When gaseous PO⁻ (triplet, anion of: phosphorus monoxide) is calculated with ωB97X-D3(BJ), the internuclear separation R(P–O) is 1.537 angstrom.
We ran B3LYP-D4/C-PCM on the first transition state in the aqueous cleavage of the P-O bond of PH(O)(OCH2CH3)-OCH2CH3 by OH⁻ (3 further explicit waters, etchant at 1 mol/L, associative path; at this point: P-O forms) and found that its interatomic distance r(P-O) for the bond to the departing group is 1.599 angstrom, its imaginary frequency magnitude is 177 cm⁻¹, its length of the forming P–O bond is 2.181 angstrom and its angle between the incoming and leaving groups at the reaction center is 87 deg.
When the third transition state in the aqueous cleavage of the P-O bond of PO(OH)2-OSi(OH)3 (a cluster model of phosphosilicate glass) by water (3 further explicit waters, in pure water, associative path; at this point: P-O breaks and H transfer) is calculated with B3LYP-D4/C-PCM, the interatomic distance r(P-O) for the bond to the departing group is 2.163 angstrom and the imaginary frequency magnitude is 176 cm⁻¹.
We ran B3LYP-D4/C-PCM on the second transition state in the aqueous cleavage of the P-O bond of PO(OH)2-OSi(OH)3 (a cluster model of phosphosilicate glass) by HF2⁻ (3 further explicit waters, etchant at 1 mol/L, associative path; at this point: P-O breaks and 3 H transfers) and found that its interatomic distance r(P-O) for the bond to the departing group is 2.061 angstrom and its imaginary frequency magnitude is 165 cm⁻¹.
We ran B3LYP-D4/C-PCM on the first transition state in the aqueous cleavage of the P-O bond of PO(OH)2-OPO(OH)2 (a cluster model of phosphosilicate glass) by acid hydrolysis with H3O⁺ (3 further explicit waters, etchant at 1 mol/L, associative path; at this point: P-O forms and H transfer) and found that its interatomic distance r(P-O) for the bond to the departing group is 1.634 angstrom, its imaginary frequency magnitude is 108 cm⁻¹, its length of the forming P–O bond is 2.131 angstrom and its angle between the incoming and leaving groups at the reaction center is 175 deg.
When gaseous PO2 (name: phosphorus dioxide) is calculated with ωB97X-D3(BJ), the center-to-ligand P-O separation is 1.465 angstrom and the O–P–O angle is 135 deg.
When the intermediate in the aqueous cleavage of the P-O bond of PO(OH)2-OPO(OH)2 (a cluster model of phosphosilicate glass) by F⁻ (3 further explicit waters, etchant at 1 mol/L, associative path; at this point: adduct) is calculated with B3LYP-D4/C-PCM, the interatomic distance r(P-O) for the bond to the departing group is 1.820 angstrom, the length of the new P-F bond is 1.702 angstrom and the angle between the newly bound group and the leaving group at the reaction center is 171 deg.
When gaseous POI (name: iodooxophosphorus) is calculated with ωB97X-D3(BJ), the internuclear separation R(P–O) is 1.461 angstrom, the internuclear separation R(P–I) is 2.441 angstrom and the angle between the P–I and P–O bonds is 109 deg.
When the intermediate in the aqueous cleavage of the P-O bond of PO(OH)2-OSi(OH)3 (a cluster model of phosphosilicate glass) by HF (3 further explicit waters, etchant at 1 mol/L, associative path; at this point: adduct) is calculated with B3LYP-D4/C-PCM, the interatomic distance r(P-O) for the bond to the departing group is 1.648 angstrom, the length of the new P-F bond is 1.703 angstrom and the angle between the newly bound group and the leaving group at the reaction center is 179 deg.
When gaseous POF2 (name: difluorooxophosphorus) is calculated with ωB97X-D3(BJ), the internuclear separation R(P–O) is 1.461 angstrom, the center-to-ligand P-F separation is 1.563 angstrom, the F–P–F angle is 99 deg and the angle between the P–F and P–O bonds is 115 deg.
When the first intermediate in the aqueous cleavage of the P-O bond of PO(OH)2-OPO(OH)2 (a cluster model of phosphosilicate glass) by HF with H3O⁺ (3 further explicit waters, etchant at 1 mol/L, its parts already together, associative path; at this point: adduct) is calculated with B3LYP-D4/C-PCM, the interatomic distance r(P-O) for the bond to the departing group is 1.755 angstrom, the length of the new P-F bond is 1.722 angstrom and the angle between the newly bound group and the leaving group at the reaction center is 171 deg.
When gaseous POI⁺ (doublet, cation of: iodooxophosphorus) is calculated with ωB97X-D3(BJ), the internuclear separation R(P–O) is 1.436 angstrom, the internuclear separation R(P–I) is 2.744 angstrom and the angle between the P–I and P–O bonds is 101 deg.
We ran ωB97X-D3(BJ) on gaseous POCl2⁺ (singlet, cation of: dichlorooxophosphorus) and found that its internuclear separation R(P–O) is 1.433 angstrom, its center-to-ligand P-Cl separation is 1.905 angstrom, its Cl–P–Cl angle is 112 deg and its angle between the P–Cl and P–O bonds is 124 deg.
We ran ωB97X-D3(BJ) on gaseous POF⁺ (doublet, cation of: fluorooxophosphorus) and found that its internuclear separation R(P–O) is 1.454 angstrom, its internuclear separation R(P–F) is 1.508 angstrom and its angle between the P–F and P–O bonds is 123 deg.
We ran B3LYP-D4/C-PCM on the first transition state in the aqueous cleavage of the P-O bond of PO(OH)2-OPO(OH)2 (a cluster model of phosphosilicate glass) by HF2⁻ (3 further explicit waters, etchant at 1 mol/L, associative path; at this point: P-F forms and H transfer) and found that its interatomic distance r(P-O) for the bond to the departing group is 1.653 angstrom, its imaginary frequency magnitude is 181 cm⁻¹, its length of the forming P–F bond is 2.073 angstrom and its angle between the incoming and leaving groups at the reaction center is 169 deg.
When gaseous P(OEt)⁻ (doublet, anion of: ethoxophosphorus) is calculated with ωB97X-D3(BJ), the internuclear separation R(P–O) is 1.716 angstrom.
We ran ωB97X-D3(BJ) on gaseous POCl2⁻ (singlet, anion of: dichlorooxophosphorus) and found that its internuclear separation R(P–O) is 1.481 angstrom, its center-to-ligand P-Cl separation is 2.228 angstrom, its Cl–P–Cl angle is 95 deg and its angle between the P–Cl and P–O bonds is 106 deg.
When the first transition state in the aqueous cleavage of the P-O bond of PO(OH)2-OSi(OH)3 (a cluster model of phosphosilicate glass) by water (helped by H3PO4) (3 further explicit waters, etchant at 1 mol/L, associative path; at this point: P-O forms and 2 H transfers) is calculated with B3LYP-D4/C-PCM, the interatomic distance r(P-O) for the bond to the departing group is 1.591 angstrom, the imaginary frequency magnitude is 618 cm⁻¹, the length of the forming P–O bond is 1.764 angstrom and the angle between the incoming and leaving groups at the reaction center is 86 deg.
When gaseous POBr2 (name: dibromooxophosphorus) is calculated with ωB97X-D3(BJ), the internuclear separation R(P–O) is 1.466 angstrom, the center-to-ligand P-Br separation is 2.196 angstrom, the Br–P–Br angle is 104 deg and the angle between the P–Br and P–O bonds is 115 deg.
When the first transition state in the aqueous cleavage of the P-O bond of PO(OH)2-OSi(OH)3 (a cluster model of phosphosilicate glass) by HF with H3O⁺ (3 further explicit waters, etchant at 1 mol/L, its parts already together, associative path; at this point: P-F forms and H transfer) is calculated with B3LYP-D4/C-PCM, the interatomic distance r(P-O) for the bond to the departing group is 1.567 angstrom, the imaginary frequency magnitude is 162 cm⁻¹, the length of the forming P–F bond is 2.015 angstrom and the angle between the incoming and leaving groups at the reaction center is 83 deg.
When gaseous P(OMe)2 (name: dimethoxophosphorus) is calculated with ωB97X-D3(BJ), the center-to-ligand P-O separation is 1.630 angstrom and the O–P–O angle is 104 deg.
When gaseous P(O)H (name: hydridooxophosphorus) is calculated with ωB97X-D3(BJ), the internuclear separation R(P–O) is 1.477 angstrom, the internuclear separation R(P–H) is 1.460 angstrom and the angle between the P–H and P–O bonds is 104 deg.